Hf2MoB2 (space group P4/mbm)
functional: PBEsol, fully quasi-harmonic
fully quasi-harmonic average linear thermal expansivity at 300 K using the PBEsol functional: 6.1 ppm/K

YAlGe (space group Cmcm)
functional: PBEsol, fully quasi-harmonic
fully quasi-harmonic average linear thermal expansivity at 300 K using the PBEsol functional: 13.2 ppm/K

ErTl3 (space group Pm-3m)
functional: PBEsol
fully quasi-harmonic average linear thermal expansivity at 300 K using the PBEsol functional: 24.9 ppm/K
fraction of the positive thermal expansion canceled by negative-Grüneisen modes at 300 K (PBEsol): 0.0 %

Zr5NiBi3 (space group P63/mcm)
functional: PBEsol
fully quasi-harmonic average linear thermal expansivity at 300 K using the PBEsol functional: 11.5 ppm/K
fraction of the positive thermal expansion canceled by negative-Grüneisen modes at 300 K (PBEsol): 0.0 %
PBEsol-calculated average linear TEC mismatch with a 8 × 10⁻⁶ K⁻¹ target in the range 300–1000 K: 3.3 ppm/K